Calculated properties

Ti3CN2 [I4/mmm], (0 0 1) slab, 19.1 Å thick film | PBEsol | E_vac − EF: 3.05 eV
Cs3RbO4 [C2] | RPBE | formation enthalpy: -1.07 eV atom⁻¹
Mg2Zn4S3Te3 [Cm], (0 1 0) slab, 18.5 Å thick film | PBEsol+D3(BJ) | E_vac − E_VBM: 5.32 eV
GaAl2P3 [Imm2] | GW (G0W0 from PBE) | calculated band gap: 2.23 eV
Y3Au4 [R-3], N_i⁰ defect, 28-atom host supercell | r2SCAN | maximum displacement of a host atom from its unrelaxed position: 0.303 Å
As2S3 [P21/c], sheet, 1 layer | SevenNet-0+D3(BJ) (machine-learned potential) | formation enthalpy: -0.10 eV atom⁻¹
rutile hafnium dioxide [P4_2/mnm], (0 0 1) slab, 9.6 Å thick film | MACE-MPA-0 (machine-learned potential) | specific surface energy: 1.77 J/m²
GeSiO4 [P21/c], (010) surface, 8.6 Å film | PBE | calculated minimum direct energy gap: 2.997 eV